Ta4C3 (R3m), (10-14) slab; r²SCAN; surface energy per unit area: 2.75 J/m^2